First-principles data

cubic LuNi$_{4}$Al (space group F$\bar{4}$3m) / r2SCAN / E$_{form}$ -0.45 eV/atom
Hf2ZnGa (space group P4/mmm) / optB88-vdW / E$_{form}$ -0.28 eV/atom
monoclinic Sn$_{2}$Si$_{8}$GeC (space group Cm) / PBEsol / E$_{form}$ 0.18 eV/atom
RbAcTe2 (space group P63/mmc) / HSE06 / E$_{form}$ -1.72 eV/atom
monoclinic scandium orthotantalate (space group P2$_{1}$/c) / LAK (remark: doubtful: it includes the strain energy of another functional's geometry) / E$_{form}$ -3.55 eV/atom
cubic YInF$_{6}$ (space group Fm$\bar{3}$m) / PBEsol / E$_{form}$ -3.30 eV/atom
Al4N3P (space group Pm) / PET-OMAD-S (machine-learned potential) / E$_{form}$ -1.04 eV/atom
monoclinic Zr$_{8}$AgAuIn$_{2}$ (space group C2/m) / optB88-vdW (remark: doubtful: it includes the strain energy of another functional's geometry) / E$_{form}$ -0.24 eV/atom
Sr2AuAs (space group R-3m) / r2SCAN / E$_{form}$ -1.08 eV/atom
rhombohedral strontium carbonate (space group R3m) / SevenNet-0 (machine-learned potential) / E$_{form}$ -2.31 eV/atom; vs lab value: SrCO3 (Pnma): formation enthalpy = -1218.4 kJ/mol (298 K)
tetragonal Ir$_{2}$CdAl (space group P4/mmm) / PBEsol / E$_{form}$ -0.36 eV/atom
tetragonal Li$_{3}$AgCl$_{4}$ (space group I$\bar{4}$2m) / PBEsol+D3 / E$_{form}$ -1.59 eV/atom